Simulation summary

Within HISS, oxygen interstitial near the heterointerface of an amorphous ZrO2 film on amorphous Al2O3 (a-Al2O3 side, 4.9 Å from interface 1, nearest neighbors 2 Al and 1 O (q = +2), 4 Al (q = -2)) (remark: one site in one model; the same calculation in HSE06 missed its lab check) is found to have a thermodynamic transition level ε(+1/0) relative to the valence band maximum of amorphous ZrO2 of 1.67 eV.